With r²SCAN+rVV10, we obtain for the reaction GeH4 → GeH3* + H* (opening one of the surface's Si-Si bonds) on Si(100)-(2×1):Cl with one Cl per dimer atom (A = 1.18 nm² per cell) (remark: this method missed its lab check on barriers; an approximate top, which may be no true saddle) an activation barrier (from the adsorbed state) of 2.13 eV and a transition-state energy (relative to the separated reactants) of 1.99 eV.
With rev-vdW-DF2//r²SCAN+rVV10, we obtain for the reaction O-H* + HfCpCl3 → O-Hf(C5H5)Cl2* + HCl (HfCpCl3 = trichloro(cyclopentadienyl)hafnium) on methyl-functionalized amorphous SiO2 (model of SiOCH) with 2.8 Si-CH3/nm² and 1.4 OH/nm² (A = 1.45 nm² per cell) (remark: r2SCAN+rVV10 missed its lab check on barriers; one patch of a glass that a learned potential made; the slab may have a lower form) an activation barrier (from the adsorbed state) of 0.38 eV and a transition-state energy (relative to the separated reactants) of -0.24 eV.